When the band of the O-H stretch of OH bonded to Si (2 modes per cell) at the reacting site before the step O-H* + SiMe2(NMe2)2 → O-SiMe2(NMe2)* + HNMe2 on SiO2(101) (α-cristobalite, 4.9 single silanols/nm²) (1.6 nm² surface cell) is calculated with PBEsol (remark: not checked against measurements), the infrared band strength per cell for out-of-plane polarisation is 2.9 km/mol. When the band of the symmetric N-H stretch of NH2 bonded to Si (one mode per cell) at the reacting site after the step NH3(g) → NH2* + H* (at two bonded surface atoms (bare Si and bare Si)) on H/Si(110) (H-capped everywhere but the reacting site) (1.3 nm² surface cell) is calculated with r2SCAN+rVV10 (remark: not checked against measurements; this method's intensities are noisy on Si and Ge, and weak ones by twofold or more; the product may have lower forms), the infrared band strength per cell for out-of-plane polarisation is 1.7 km/mol.